Calculated properties

formula & space group & system & functional & remark & result \\
\hline
BaYSe$_2$F & P4/mmm, #123 & Sr at the Y position, 1 of 8 replaced & r2SCAN+D3(BJ)+SOC & - & calculated widest gap near the Fermi level 2.148 eV; calculated gap between filled and empty levels 0.000 eV \\
HfZr$_2$SiC$_4$ (11-20) & P3m1, #156 & 6.9 Å slab & DFT-HSE06 & - & electron affinity 2.33 eV \\
CaMn$_2$NAs & Cmcm, #63 & neutral B interstitial defect, 30-atom supercell & r2SCAN+rVV10 & - & net spin moment of the cell 1 μB; largest spin moment on one atom 3.321 μB \\
Ta$_2$Mo$_2$C$_3$ (010) & C2/m, #12 & 7.7 Å slab & DFT-PBEsol & - & work function 4.05 eV \\
TiW$_2$NbO$_8$ (100) & Cmmm, #65 & 10.1 Å slab & DFT-r2SCAN & - & calculated band gap 0.00 eV \\
Sc$_2$ZrAlC & P4/mmm, #123 & - & rMS-RPBEl & - & density of states within about 0.4 eV of the Fermi level 0.390 states/eV per atom \\
PdNi3 & C2/m & (010) surface, 7.7 Å film & DFT-PBEsol & - & surface energy 2.34 J/m2 \\
SrGaBi (110) & Pnma, #62 & 8.4 Å slab & DFT-r2SCAN & - & surface energy 0.55 J/m2 \\
Zr2Nb2Pd & I4/mmm & neutral Pd vacancy, 25-atom cell & DFT-PBEsol & - & density of states within about 0.4 eV of the Fermi level 0.972 states/eV per atom \\
CsRbCd$_2$P$_2$ & P-3m1, #164 & Ge at the P position, 1 of 8 replaced & DFT (LDA) & doubtful: it includes the strain energy of another functional's geometry & substitution energy 1.29 eV \\
ZnAg5Nb2S8 & C222 & far pair & DFT-r2SCAN & - & net spin moment of the cell 2 μB; largest spin moment on one atom 0.293 μB; interaction energy of the pair (negative for attraction) 0.025 eV \\
KRbAg$_2$O$_4$ & Amm2, #38 & - & optPBE-vdW & - & calculated band gap 0.91 eV \\